At the transition-state theory on optB88-vdW//r2SCAN+rVV10 level, the reaction Ru(tmm)(CO)3 → Ru(tmm)(CO)2* + CO* (Ru(tmm)(CO)3 = tricarbonyl(trimethylenemethane)ruthenium) at a full inhibitor layer of C6H6 (bound by C6H6 → C6H6*; 2.5 per nm²), less one molecule per cell, on clean ruthenium (0001) surface (1.57 nm² cell, gas at 10 Pa) (remark: not checked against measurements; with estimated vibrations) shows a Arrhenius activation energy of the reaction from the adsorbed state (250 °C) of 0.12 eV, a log10 of the rate constant of the reaction from the adsorbed state in s⁻¹ (250 °C) of 11.9, a log10 of the reverse rate constant in s⁻¹ (250 °C) of 9.1 and a log10 of the forward rate per site in s⁻¹, ignoring the reverse reaction (250 °C) of 4.2. According to transition-state theory on optB88-vdW//r2SCAN+rVV10, the reaction O-H* + MoO2Cl2 → O-MoO2Cl* + HCl at a full inhibitor layer of pivalic acid (bound by tBuCOOH + OH* → C5H9O2* + H2O; 3.6 per nm²) on a-Al2O3 with an OH site density of 7.2 sites/nm² (1.11 nm² cell, gas at 10 Pa) (remark: not checked against measurements; a higher saddle may lie on the way; from a constrained structure, not a true saddle; one patch of a glass that a learned potential made; the slab has a lower form; the true top may be higher; with estimated vibrations) has a Arrhenius activation energy of the reaction from the adsorbed state (400 °C) of 2.72 eV, a log10 of the rate constant of the reaction from the adsorbed state in s⁻¹ (400 °C) of -8.0 and a log10 of the reaction probability per collision (400 °C) of -22.4. According to transition-state theory on HSE06-D3(BJ)//r2SCAN+rVV10, the reaction Co(CO)3(NO) → Co(CO)2(NO)* + CO on methylated amorphous SiO2 (a model of SiOCH), with 2.8 Si-CH3 and 1.4 OH per nm² (1.45 nm² cell, gas at 10 Pa) (remark: r2SCAN+rVV10 missed its lab check on sticking probabilities; its electronic state is in doubt; one patch of a glass that a learned potential made; the slab may have a lower form) has a Arrhenius activation energy of the reaction from the adsorbed state (250 °C) of 1.41 eV, a log10 of the rate constant of the reaction from the adsorbed state in s⁻¹ (250 °C) of -0.1, a log10 of the reverse rate constant in s⁻¹ (250 °C) of 7.9 and a log10 of the reaction probability per collision (250 °C) of -12.6. According to transition-state theory on r2SCAN+rVV10, the reaction [C5H9O2]* + HfCp(NMe2)3 → NMe2* + [C5H9O2]Hf(C5H5)(NMe2)2 (HfCp(NMe2)3 = (cyclopentadienyl)tris(dimethylamido)hafnium) at a full inhibitor layer of pivalic acid (bound by tBuCOOH + NH2* → C5H9O2* + NH3; 3.4 per nm²) on amorphous Si3N4, surface groups: 4.3 NH2/nm² + 4.3 NH/nm² (1.16 nm² cell, gas at 10 Pa) (remark: not checked against measurements; from a constrained structure, not a true saddle; its edge-sharing tetrahedra may be unusually reactive; one patch of a glass that a learned potential made; other bonds change too; the slab has a lower form; with estimated vibrations) has a Arrhenius activation energy of the reaction from the adsorbed state (250 °C) of 6.49 eV, a log10 of the prefactor of the reaction from the adsorbed state in s⁻¹ (250 °C) of 11.0, a log10 of the rate constant of the reaction from the adsorbed state in s⁻¹ (250 °C) of -51.5 and a log10 of the reaction probability per collision (250 °C) of -64.5.